DFT results

According to harmonic transition-state theory on optB88-vdW//rev-vdW-DF2, the elementary step HCN* → CN* + H* at the Al/Ru-terminated (110) surface of RuAl (remark: the same calculation in rev-vdW-DF2 missed its lab check on barriers) has a 200 °C forward rate constant, log10(k/s⁻¹) of 4.3, a 300 °C forward rate constant, log10(k/s⁻¹) of 6.0, a 400 °C forward rate constant, log10(k/s⁻¹) of 7.2, a log10 of the reverse rate coefficient in s⁻¹ per surface site at 300 °C, for unit coverages of the reacting species of 6.1 and a log10 of the reaction probability per gas-surface collision at 300 °C of 0.0.
According to harmonic transition-state theory on RPBE//rev-vdW-DF2, the reaction Ir(MeCp)(cod)* + O* → Ir(MeCp)* + cyclo[CH(O)CH2CH2CHCHCH2CH2CH]* on Ir(111) precovered with 5.0 O per nm² (1.61 nm² cell, cod: 1,5-cyclooctadiene) (remark: DFT didn't follow the whole path; may be too fast, as any rise to the separated fragments isn't counted) has a log10 of the forward rate constant in site⁻¹ s⁻¹ at 200 °C and unit coverages of -8.9, a log10 of the forward rate constant in site⁻¹ s⁻¹ at 300 °C and unit coverages of -4.8 and a log10 of the forward rate constant in site⁻¹ s⁻¹ at 400 °C and unit coverages of -1.9.
According to harmonic transition-state theory on RPBE//rev-vdW-DF2, the reaction BH3* → BH2* + H* on Mo(110) precovered with 2.7 N(CH3)2 per nm² (1.12 nm² cell) has a 200 °C forward rate constant, log10(k/s⁻¹) of 11.3, a 300 °C forward rate constant, log10(k/s⁻¹) of 11.7, a 400 °C forward rate constant, log10(k/s⁻¹) of 12.0 and a log10 of the reverse rate coefficient in s⁻¹ per surface site at 300 °C, for unit coverages of the reacting species of 8.2.
According to harmonic transition-state theory on r2SCAN+rVV10//rev-vdW-DF2, Al(CH₃)₃* → Al(CH₃)₂* + CH₃* on PF₃-precovered (2.1 nm⁻²) Al/Ni-terminated NiAl(110) (0.94 nm² cell) (remark: the same calculation in rev-vdW-DF2 missed its lab check on clean surfaces' barriers; may be too fast, as any rise to the separated fragments isn't counted) has a 200 °C forward rate constant, log10(k/s⁻¹) of 11.8, a 300 °C forward rate constant, log10(k/s⁻¹) of 11.9, a 400 °C forward rate constant, log10(k/s⁻¹) of 12.0 and a common logarithm of the reaction probability per surface collision from the gas phase at 300 °C, layer blocking not included of 0.0.
According to harmonic transition-state theory on rev-vdW-DF2, the elementary step Ti(CH₃)Cl₂* → Ti(CH₃)Cl* + Cl* at the Si/Ti-terminated (0001) surface of Ti₅Si₃ (remark: this method missed its lab check on barriers; the program warned about an electronic state) has a 200 °C forward rate constant, log10(k/s⁻¹) of 8.5, a 300 °C forward rate constant, log10(k/s⁻¹) of 9.2, a 400 °C forward rate constant, log10(k/s⁻¹) of 9.7 and a log10 of the reverse rate coefficient in s⁻¹ per surface site at 300 °C, for unit coverages of the reacting species of 4.7.
According to harmonic transition-state theory on r2SCAN+rVV10//rev-vdW-DF2, the surface step chd* → cyclo[CH₂CHCHCHCHCH]* + H* on the Ru(0001) surface carrying 7.9 preadsorbed CO per nm² (1.02 nm² cell, chd: 1,3-cyclohexadiene) (remark: the same calculation in rev-vdW-DF2 missed its lab check on clean surfaces' barriers; may be too fast, as any rise to the separated fragments isn't counted) has a 200 °C forward rate constant, log10(k/s⁻¹) of 13.0, a 300 °C forward rate constant, log10(k/s⁻¹) of 13.1 and a 400 °C forward rate constant, log10(k/s⁻¹) of 13.1.
At the harmonic transition-state theory on RPBE//rev-vdW-DF2 level, SiBrI* → SiBr* + I* on the Si-terminated C54-TiSi₂(111) surface (remark: no saddle, as the path falls straight to the products) shows a 200 °C forward rate constant, log10(k/s⁻¹) of 9.0, a 300 °C forward rate constant, log10(k/s⁻¹) of 9.6, a 400 °C forward rate constant, log10(k/s⁻¹) of 10.1 and a log10 of the reverse rate coefficient in s⁻¹ per surface site at 300 °C, for unit coverages of the reacting species of 9.1.
According to harmonic transition-state theory on rev-vdW-DF2, the reaction Rh(MeCp)(chd)* → Rh(cyclo[CH2CHCHCHCHCH])(MeCp)* + H* on Rh(211) (chd: 1,3-cyclohexadiene) (remark: this method missed its lab check on barriers; an adsorbate's ring lies on the surface, and has nearly left its metal; DFT didn't follow the whole path) has a 200 °C forward rate constant, log10(k/s⁻¹) of 12.0, a 300 °C forward rate constant, log10(k/s⁻¹) of 12.2 and a 400 °C forward rate constant, log10(k/s⁻¹) of 12.3.
According to harmonic transition-state theory on rev-vdW-DF2, the reaction Ni(tmeda)Cl* → NiCl* + tmeda* on Ni/Si-terminated NiSi(010) (axes b < a < c) (tmeda: tetramethylethylenediamine) (remark: this method missed its lab check on barriers; the saddle has no imaginary mode on a rigid slab; the surface itself rearranges) has a 200 °C forward rate constant, log10(k/s⁻¹) of 9.2, a 300 °C forward rate constant, log10(k/s⁻¹) of 9.8, a 400 °C forward rate constant, log10(k/s⁻¹) of 10.2 and a log10 of the reverse rate coefficient in s⁻¹ per surface site at 300 °C, for unit coverages of the reacting species of 8.8.
At the harmonic transition-state theory on rev-vdW-DF2 level, SiHI₃* → SiI₃* + H* on the Si-terminated Mo₅Si₃(110) surface (remark: this method missed its lab check on barriers; it probably has a faster way to split; DFT didn't follow the whole path) shows a 200 °C forward rate constant, log10(k/s⁻¹) of 9.0, a 300 °C forward rate constant, log10(k/s⁻¹) of 9.6, a 400 °C forward rate constant, log10(k/s⁻¹) of 10.0, a log10 of the reverse rate coefficient in s⁻¹ per surface site at 300 °C, for unit coverages of the reacting species of -4.7 and a log10 of the reaction probability per gas-surface collision at 300 °C of -0.5.
According to harmonic transition-state theory on r2SCAN+rVV10//rev-vdW-DF2, NH₂* → NH* + H* on D0₂₃-ZrAl₃(110), Al-terminated (remark: the same calculation in rev-vdW-DF2 missed its lab check on barriers) has a 200 °C forward rate constant, log10(k/s⁻¹) of -0.9, a 300 °C forward rate constant, log10(k/s⁻¹) of 1.5, a 400 °C forward rate constant, log10(k/s⁻¹) of 3.3 and a log10 of the reverse rate coefficient in s⁻¹ per surface site at 300 °C, for unit coverages of the reacting species of 2.3.
According to harmonic transition-state theory on RPBE//rev-vdW-DF2, the reaction SiCl* → Cl* + Si* on Si-terminated TaSi2(10-12) precovered with 11.8 Si per nm² (1.53 nm² cell) (remark: the surface itself rearranges; the layer rearranges into a higher form than its reference, and a lower one may exist) has a 200 °C forward rate constant, log10(k/s⁻¹) of 2.9, a 300 °C forward rate constant, log10(k/s⁻¹) of 4.6, a 400 °C forward rate constant, log10(k/s⁻¹) of 5.8 and a log10 of the reverse rate coefficient in s⁻¹ per surface site at 300 °C, for unit coverages of the reacting species of 2.7.
According to harmonic transition-state theory on optB88-vdW//rev-vdW-DF2, Si₃H₈* scission to SiH₃SiHSiH₃* + H* on Si-terminated IrSi (011) (axis convention b < a < c) precovered by 8.9 Cl nm⁻² (1.57 nm² cell) (remark: the same calculation in rev-vdW-DF2 missed its lab check on clean surfaces' barriers) has a 200 °C forward rate constant, log10(k/s⁻¹) of 1.7, a 300 °C forward rate constant, log10(k/s⁻¹) of 3.1 and a 400 °C forward rate constant, log10(k/s⁻¹) of 4.1.
According to harmonic transition-state theory on RPBE//rev-vdW-DF2, SiHBr(ads) → SiBr(ads) + H(ads) on HfSi(210) (Si termination, b < c < a setting) has a 200 °C forward rate constant, log10(k/s⁻¹) of 9.0, a 300 °C forward rate constant, log10(k/s⁻¹) of 9.8, a 400 °C forward rate constant, log10(k/s⁻¹) of 10.2 and a log10 of the reverse rate coefficient in s⁻¹ per surface site at 300 °C, for unit coverages of the reacting species of 11.3.
According to harmonic transition-state theory on optB88-vdW//rev-vdW-DF2, the reaction AlH3(N(CH3)3)* → AlH3* + N(CH3)3* on Al-terminated θ-CuAl2(001) precovered with 0.5 iPr-amd per nm² (1.83 nm² cell, iPr-amd: N,N'-diisopropylacetamidinate) (remark: the same calculation in rev-vdW-DF2 missed its lab check on clean surfaces' barriers; only an estimate, as no saddle converged; may be too fast, as any rise to the separated fragments isn't counted) has a 200 °C forward rate constant, log10(k/s⁻¹) of 6.7, a 300 °C forward rate constant, log10(k/s⁻¹) of 7.8, a 400 °C forward rate constant, log10(k/s⁻¹) of 8.7 and a common logarithm of the reaction probability per surface collision from the gas phase at 300 °C, layer blocking not included of 0.0.
According to harmonic transition-state theory on r2SCAN+rVV10//rev-vdW-DF2, the surface reaction cyclo[CH₂CH₂CH₂CH₂CH]* → cyclo[CH₂CH₂CH₂CHCH]* + H* over the Al-terminated (101̄1) plane of Ni₂Al₃ (remark: the same calculation in rev-vdW-DF2 missed its lab check on barriers) has a 200 °C forward rate constant, log10(k/s⁻¹) of 1.8, a 300 °C forward rate constant, log10(k/s⁻¹) of 3.8, a 400 °C forward rate constant, log10(k/s⁻¹) of 5.2 and a log10 of the reverse rate coefficient in s⁻¹ per surface site at 300 °C, for unit coverages of the reacting species of 1.0.